First-principles data

DFT (PBEsol) run on bismuth orthotantalate (BiTaO₄) (Cmmm, No. 65) finished: energy of formation = -2.12 eV per atom
r2SCAN+rVV10 run on cadmium silicon diphosphide (CdSiP₂) (P3m1, No. 156) finished: energy of formation = -0.03 eV per atom [experiment: CdSiP2 (I-42d): formation enthalpy -108.8 kJ/mol, or -0.2819 eV/atom]